Computed values

DFT (r2SCAN) predicts that cubic antiperovskite AsNSr3 has a calculated hydrostatic band-gap deformation potential (∂Eg/∂ ln V) of 2.17 eV, a dE_g/dP of -41.5 meV per GPa and a calculated change in the minimum direct gap per unit volumetric strain of 2.17 eV. DFT (r2SCAN) predicts that Si3As4 in P-43m has a calculated hydrostatic band-gap deformation potential (∂Eg/∂ ln V) of 2.40 eV, a dE_g/dP of -36.4 meV per GPa and a calculated change in the minimum direct gap per unit volumetric strain of 1.69 eV. DFT (r2SCAN) predicts that AlCNSi in P3m1 has a calculated hydrostatic band-gap deformation potential (∂Eg/∂ ln V) of 0.15 eV, a dE_g/dP of -0.7 meV per GPa and a calculated change in the minimum direct gap per unit volumetric strain of -8.87 eV. DFT (r2SCAN) predicts that ZnBeSi2N4 in I-4 has a calculated hydrostatic band-gap deformation potential (∂Eg/∂ ln V) of -0.48 eV, a dE_g/dP of 2.2 meV per GPa and a calculated change in the minimum direct gap per unit volumetric strain of -0.49 eV. DFT (r2SCAN) gives B20 GeRu in P213 a calculated hydrostatic band-gap deformation potential (∂Eg/∂ ln V) of -0.55 eV, a dE_g/dP of 2.9 meV per GPa and a calculated change in the minimum direct gap per unit volumetric strain of -1.06 eV.